Computed values

With a mean-field microkinetic model on optB88-vdW//rev-vdW-DF2 (worse than guessing on published processes), we obtain for the thermal ALD recipe for Ru on Ru(0001) (Ru(acac)3 dose, purge, H2O dose, purge) (doses: 10 Pa for 2 s then 100 Pa for 10 s, with 5 s purges, acac: acetylacetonate) (remark: this model missed its lab check; the model has no sink for the precursor's carbon, so any that stays limits growth) an ALD window lower temperature limit, 50–400 °C scan of 300 °C.